Calculated properties

Formula  Space group  Case  Theory  Lowest optical phonon at the zone centre (negative if imaginary) [cm⁻¹]
tetragonal Cd4HgSeTe4  I-4  ε_[110] = +2.4%, uniaxial  PBEsol  32.37
tetragonal Sc2Au2CdCu intermetallic  I4/mmm  -  HSE06  36.84
Ga2Al2P3Sb  R3m  -  PBEsol  45.39
orthorhombic ScIrGa2 intermetallic  Cmcm  ε_[010] = +1.5%, uniaxial  PET-OMat-S (machine-learned potential)  66.26